CsMg2Cd2As3 [Pmmm] by DFT-PBEsol → hole conductivity effective mass (directional harmonic mean) 0.200 m₀